{"compound": "monoclinic HfO2", "space_group": "P21/c", "system": "Nb on Hf's site next to a vacancy of Hf, charge -3, atom: O with 1 Nb at 1.85 Å and 1 Hf at 2.02 Å, 1.9 Å from the defect", "method": "DFT-r2SCAN", "O Bader charge q (ground state) [e]": -1.10, "Δq_Bader(O) relative to the pristine bulk [e]": 0.19}